First-principles data

1. P63mc GaN(10-10) on R-3m MgCN2(01-12): r2SCAN+rVV10 work of separation (WoS) 1.63 J/m^2, shortest nearest-neighbor distance across the interface 2.07 Å, interfacial dipole 1.01 eV
2. Pt3Rh deposited on a-HfO2: DFT (r2SCAN) (remark: a learned potential made the glass; this method failed a lab check: effective work function on HfO₂) WF_eff 5.06 eV
3. potassium chloride (110) deposited on strontium cyanamide (01-12): r2SCAN+rVV10 with HSE06 band edges Ev(KCl) - Ev(SrCN2) -2.49 eV, Ec(KCl) - Ec(SrCN2) -0.301 eV
4. sodium fluoride (100) on top of calcium sulfide (100): r2SCAN+rVV10 work of separation (WoS) 0.364 J/m^2, shortest nearest-neighbor distance across the interface 2.53 Å, interfacial dipole -1.23 eV
5. Pt3Be deposited on a-Al2O3: DFT (r2SCAN) (remark: a learned potential made the glass; this method failed a lab check: effective work function on HfO₂) WF_eff 5.21 eV
6. In0.375Ga0.625As0.8125Sb0.1875/GaAs0.5625Sb0.4375 on InP(001): HSE06 with spin–orbit coupling Ec(GaAs0.5625Sb0.4375) - Ec(In0.375Ga0.625As0.8125Sb0.1875) 0.334 eV, Ev(In0.375Ga0.625As0.8125Sb0.1875) - Ev(GaAs0.5625Sb0.4375) -0.149 eV, calculated energy gap of In0.375Ga0.625As0.8125Sb0.1875 0.505 eV, calculated energy gap of GaAs0.5625Sb0.4375 0.690 eV
7. titanium(10-10) on top of magnesium antimonate (101): r2SCAN+rVV10 (remark: this method failed a lab check: work of separation) work of separation (WoS) 5.29 J/m^2
8. Al0.625Ga0.375N/In0.25Al0.75N on GaN(0001): HSE06 with spin–orbit coupling (remark: this method failed a lab check: barrier for holes) Ev(Al0.625Ga0.375N) - Ev(In0.25Al0.75N) -0.121 eV
9. RaNdFe2O5 (P4/mmm): DFT (r2SCAN) density 7.70 g/cm3, E_hull (compound itself excluded from the hull) 18 meV/atom
10. Pca21 ZrO2(100) on P-31m SrSb2O6(10-12): r2SCAN+rVV10 work of separation (WoS) 1.46 J/m^2, shortest nearest-neighbor distance across the interface 2.02 Å, interfacial dipole -0.788 eV
11. zinc phosphide (001) on top of NaErS2(10-14): r2SCAN+rVV10 work of separation (WoS) 0.811 J/m^2, shortest nearest-neighbor distance across the interface 2.34 Å, interfacial dipole 1.34 eV
12. cubic tantalum nitride (100) on top of barium sulfide (100): r2SCAN+rVV10 (remark: this method failed a lab check: work of separation) work of separation (WoS) 0.872 J/m^2
13. scandium monoselenide (100) on top of rubidium oxide (100): r2SCAN+rVV10 (remark: this method failed a lab check: work of separation) work of separation (WoS) 0.319 J/m^2
14. PdCoO2(01-15)/sodium chloride (100) Schottky contact: r2SCAN+rVV10 with HSE06 band edges (remark: this method failed a lab check: a barrier's change between two metals on one substrate) Ec − EF at the interface 2.45 eV, EF − Ev at the interface 4.24 eV
15. zinc telluride (110) deposited on RbTmO2(10-14): r2SCAN+rVV10 with HSE06 band edges (remark: 4f levels left out) Ev(ZnTe) - Ev(RbTmO2) 1.23 eV, Ec(ZnTe) - Ec(RbTmO2) -1.86 eV
16. gallium arsenide/Hg0.25Zn0.75S0.4375Te0.5625, (110) orientation, at the in-plane lattice constant of GaAs0.75Sb0.25: HSE06 with spin–orbit coupling Ev(GaAs) - Ev(Hg0.25Zn0.75S0.4375Te0.5625) 0.227 eV, calculated energy gap of GaAs 0.927 eV, calculated energy gap of Hg0.25Zn0.75S0.4375Te0.5625 1.36 eV